- TiTa4As3P2 (P63/mmc, #194), NSP calculation: r2SCAN theoretical band gap 0.00 eV
- LiBa2Rh (Fm-3m): r²SCANh net magnetic moment 0.00 μB per atom
- L12 MnPd3 (Pm-3m): r2SCAN formation energy -0.36 eV per atom
- FeNF3 (R-3m, #166): a test of r²SCAN+U's magnetic order (no splitting calculated) mean altermagnetic splitting in HSE06 0.000 eV
- Cs2RuAsH6 (P-3m1, #164): r2SCAN density 4.21 g/cm³, cohesive energy 2.45 eV/atom, states at Fermi level 0.18 per eV per atom
- CsCuF3 (C2/c): r²SCANh band gap by r2SCANh 3.50 eV, excess of the least direct gap over the band gap by r2SCANh 0.00 eV
- Ta2WMoC3 (R3m, #160), NSP calculation: r2SCAN shear modulus 168 GPa, Young's modulus 429 GPa
- Rh2TiSn (Fm-3m): PBE net magnetic moment 0.00 μB per atom
- Nd2CrN3 (Immm, #71): r2SCAN volume 14.4 Å³ per atom
- Ag4Hf3O8 (R-3m): PBE formation energy -1.99 eV per atom
- CsBF4 (P4/nmm): PBE net magnetic moment 0.00 μB per atom
- Cd2FeO4 (P21/c), double counting: following, kelvin: 600: PBEsol+DMFT at 600 K magnetic ions' share of the states at the poorer edge of that gap 42 %
- Cs2TlFeF6 (Fm-3m, #225): PBE net magnetic moment 0.00 μB per atom
- LiAgAl2S4 (Pc): LAK theoretical excess of the least direct gap over the band gap in LAK 0.20 eV
- AgNiCl3 (R3c, #161): r²SCAN+U largest altermagnetic splitting 0.06 eV, lead of the best altermagnetic order over the best other 20.7 meV per magnetic atom
- SrPdO2 (Cmcm, #63): r2SCAN volume 15.2 Å³ per atom
- Co4Fe5Ge3O16 (C2): HSE06 net magnetic moment 0.86 μB per atom
- CaCuAs (P63/mmc, #194): the RPA on formation and cohesion (on PBEsol's orbitals) cohesive energy by the RPA 3.41 eV per atom
- L21 Au2MnIn: r2SCAN centre of the filled Au d states -5.17 eV
- NiMnCl6 (R-3, #148): r2SCAN formation energy -1.00 eV per atom
- Rb2BiAuO4 (P-1, #2): r2SCAN bulk modulus 28 GPa
- CoTeO3 (cobalt tellurite) (Pnma, #62): r²SCAN+U density 6.41 g/cm³, energy above competing phases 32 meV/atom
- NiS3 (P1, #1): PBE volume 24.5 Å³ per atom
- Cs2Cu3Zn3Se6 (R32, #155): r²SCAN+rVV10 density 5.62 g/cm³, energy above competing phases 38 meV/atom, cohesive energy 3.27 eV/atom, states at Fermi level 0.43 per eV per atom